DFT results

At the SCAN level, LaRuSnSi [P2_1/m] (remark: doubtful: it includes the strain energy of another functional's geometry) shows an enthalpy of formation of -0.86 eV/atom.

According to SevenNet-0 (machine-learned potential), SrZn2F6 [C2/m] has an enthalpy of formation of -2.82 eV/atom.

Experiment gives Mn3Si (Fm-3m) a formation enthalpy of -114 kJ/mol (298 K). At the DFT-LDA level, D03 Mn3Si shows an enthalpy of formation of -0.35 eV/atom.

At the SevenNet-0 (machine-learned potential) level, CdGa4Sb4Se [Cm] shows an enthalpy of formation of -0.24 eV/atom.

At the AM05 level, Rh2CoIn [I4/mmm] (remark: doubtful: it includes the strain energy of another functional's geometry) shows an enthalpy of formation of -0.04 eV/atom.

According to DFT-LDA, TaNbGaC [Pm] (remark: doubtful: it includes the strain energy of another functional's geometry) has an enthalpy of formation of -0.61 eV/atom.

At the DFT-LDA level, Ir7Ge2Si2 [P3m1] (remark: doubtful: it includes the strain energy of another functional's geometry) shows an enthalpy of formation of -0.10 eV/atom.

According to HSE06 hybrid DFT, WNi8 [I4/mmm] has an enthalpy of formation of 0.14 eV/atom.